## Mg-doped rutile TiO2 with 1 Mg replacing Ti and 2 interstitial H per 16 formula units, lowest arrangement found, stress-free, space group P-1, the ideal rutile cell's axes a ≤ b, single domain at 0 K and fixed strain
r²SCAN+rVV10 with PBEsol's Born charges and ε∞ results
remark: this method missed its lab check; the rutile cell can't hold a distortion that may lower it; functionals disagree over twofold along one direction; functionals disagree on whether it's polar; undoped rutile TiO2 comes out much too soft
lowest principal static dielectric constant: 108
middle eigenvalue of the static dielectric tensor: 139
maximum static dielectric eigenvalue ε_max: 334

## copper (#225), Ir_Cu at the 60° 1/2⟨110⟩ dislocation, 1/2⟨110⟩(111) slip system, dislocation line along ⟨110⟩, one defect every 7.6 Å along the dislocation
PBEsol results
d_NN(Ir) at the dislocation core: 2.5 Å
Löwdin charge on Ir at the dislocation core: -0.47 e
distance from the dislocation core center to the most stable site: 3.5 Å
Voronoi excess volume of its most favourable core site before segregation: 5.9 %

## TiN (Fm-3m), randomly placed C atoms on N sites, 12.0 per 100 lattice sites, or 24% of the N sites
PBEsol results
smallest nearest-neighbour separation between carbon atoms: 2.98 Å
minimum C–N nearest-neighbor distance: 2.96 Å
minimum C–Ti nearest-neighbor distance: 2.08 Å
smallest nearest-neighbour separation between nitrogen atoms: 2.95 Å
minimum N–Ti nearest-neighbor distance: 2.09 Å
smallest nearest-neighbour separation between titanium atoms: 2.95 Å

## amorphous oxide of In and Ga in the atomic ratio 3:1, In atom (bonded to 5 O; to 6 O without the defect; 2.50 Å from the defect) at an O vacancy holding one H (charge +1; as H on metal; the missing O was bonded to 3 In and 1 Ga; nearest metals In at 2.1 Å, In at 2.4 Å, In at 2.5 Å, Ga at 3.2 Å and Ga at 3.4 Å)
r2SCAN results
remark: such values missed their lab check, which had only other elements; a learned potential made the glass; includes a lasting rearrangement of the glass; the sign means little, as η is near 1
C_Q(¹¹⁵In): 289 MHz
asymmetry parameter of the nuclear quadrupole interaction: 0.98

## monoclinic ZrO2, space group P21/c, doped with aluminum (6.25% of cation sites) and containing 1.56% compensating oxygen vacancies, epitaxially strained to the (111) plane of the polar phase at +3% biaxial strain, in its own lowest-energy orientation, single Zr30Al2O63 SQS
PBEsol results
remark: not checked against measurements
shortest lattice parameter of the pseudocubic cell: 4.982 Å
second-longest pseudocubic lattice parameter: 5.142 Å
longest pseudocubic axis: 5.311 Å

## organosilica glass (SiCOH) with equimolar CH3 and Si (model composition Si22C22O33H66), one He atom, guest in the most stable position of one cell, its centre 2.59 Å from the nearest atom of the empty glass, nearest guest–host pair He–H at 2.63 Å
r²SCAN+rVV10 results
remark: not checked against measurements; the glass is a bond-switching model
incorporation energy relative to the isolated gas species (negative if bound): -0.02 eV
ZPE correction to E_sol: 0.02 eV

## 2-atom Ru cluster on α-cristobalite SiO2(101) at 4.9 F nm⁻²
r²SCAN+rVV10 results
remark: this method missed its lab check; reactions weren't searched for, so a lower one may exist
relative energy of the surface-bond-cleaving geometry versus the lowest-lying intact geometry: -0.81 eV

## beta-trisilicon tetranitride, C_i center, charge +3, spin 1/2, about Cs symmetry, nucleus: Si with 4 N at 1.70 to 1.86 Å, 2.83 Å from the atom with the most spin, mean of 2 alike
DD-PBE0 on HSE06 geometries results
integrated spin magnetization in the atom's Voronoi volume: 0.013 electrons

## amorphous In-Ga-Zn-O (In:Ga:Zn = 1:3:2), O atom (bonded to 1 Ga and 2 Zn; 3.17 Å from the defect) at an O vacancy holding one H (charge -1; as H on metal; the missing O was bonded to 1 In, 1 Ga and 2 Zn; nearest metals Ga at 1.5 Å, Zn at 1.9 Å, Zn at 2.6 Å, In at 2.7 Å and Ga at 3.6 Å)
r2SCAN results
remark: such values missed their lab check; a learned potential made the glass; it may ionize in a larger cell; metals trap two of the electrons, and in HSE06 such forms are almost never as stable as charge +1
¹⁷O QCC (C_Q): 4.06 MHz
asymmetry parameter of the nuclear quadrupole interaction: 0.43

## Cu2SrAs2 (#139), crystal structure from r2SCAN
PBEsol + Boltzmann transport with a constant relaxation time results
remark: the same calculation in r2SCAN missed its lab check on Hall coefficients for a constant mean free path
ordinary Hall coefficient for B ∥ a and ω_cτ ≪ 1 at 295 K (R_H < 0 for electrons): 5.59 ×10⁻¹⁰ m³/C
low-field ordinary R_H (295 K, H ∥ c): 1.85 ×10⁻¹⁰ m³/C
ordinary ⟨R_H⟩ (295 K, B → 0, orientation average): 4.34 ×10⁻¹⁰ m³/C

## gaseous B(SiCl3)Cl2, name: dichloro(trichlorosilyl)borane
B2GP-PLYP-D3(BJ)//ωB97X-D3(BJ) results
remark: not checked against measurements
vertical IE: 10.65 eV
adiabatic ionisation potential (AIP): 9.85 eV
VEA: 0.99 eV
adiabatic electron affinity: 1.52 eV
first VDE of the corresponding monoanion: 2.00 eV

## water-induced Ge–Sn bond scission in aqueous Ge(OH)3-SnH3 (a molecular model of GeSn), associative route in pure H₂O, 3 explicit waters in addition to the reactants
ωB97M-V/SMD//B3LYP-D4 results
remark: this method missed its lab check
effective activation Gibbs energy at 25 °C (maximum rise above the lowest preceding minimum, reactants included): 136.9 kJ mol⁻¹
base-10 logarithm of the per-bond Eyring rate (s⁻¹) in neat water at 25 °C: -11.2